First-principles data

MgSn in R-3m
functional: r2SCAN meta-GGA
second-order elastic constant C11: 66.7 GPa
second-order elastic constant C12: 36.5 GPa
second-order elastic constant C13: 34.7 GPa
second-order elastic constant C33: 109 GPa
second-order elastic constant C44: 34.0 GPa
second-order elastic constant C14: -5.0 GPa

Ac2MnNpO8 in P-1
functional: r2SCAN meta-GGA
magnitude of the Mn spin magnetic moment with spin-orbit coupling: 3.09 μ_B

Ag6OF4 in #9
functional: r2SCAN meta-GGA
Bader partial charge averaged over Ag sites: 0.65 e
Bader partial charge averaged over O sites: -0.94 e
Bader partial charge averaged over F sites: -0.73 e

Sr2CaZn3Sn4 in #115
functional: r2SCAN meta-GGA
zz component of the Sr electric-field-gradient tensor in its principal axis system: -2.28 ×10²¹ V/m²
Sr quadrupolar asymmetry parameter ηQ: 0.96
Sr quadrupolar coupling constant CQ (absolute value): 16.8 MHz
frequency of the uppermost Sr NQR line: 2.58 MHz
zz component of the Ca electric-field-gradient tensor in its principal axis system: -1.89 ×10²¹ V/m²
Ca quadrupolar asymmetry parameter ηQ: 0.00

Ni3PtGa2 in #65
functional: r2SCAN meta-GGA
hyperbolic spectral bandwidth Δ(ħω): 0.00 eV
average interband contribution to Im(ε) in the 800–2500 nm range: 45

C6H11BrN2O in #2
functional: r²SCAN+rVV10 shifted to the HSE06 gap
optical absorption edge at 1 μm⁻¹ (direct transitions only): 3.93 eV
computed excess of the optical onset over the energy gap: 0.08 eV
optical absorption edge at 10 μm⁻¹ (direct transitions only): 3.99 eV
α at 589 nm (direct transitions only): 0.00 per μm
ideal solar cell efficiency for a 0.5 μm thick absorber with direct absorption only: 0.1 %

TaVB4 in Immm
functional: r2SCAN meta-GGA
dNN(B–B): 1.76 Å
nearest-neighbour bond length d(Ta–B): 2.37 Å
nearest-neighbour bond length d(V–B): 2.37 Å

CuP3O8 in #12
functional: r2SCAN meta-GGA
energy above the hull (EAH): 77 meV per atom
atomisation energy per atom: 4.97 eV atom⁻¹
volumetric mass density: 3.23 g/cm^3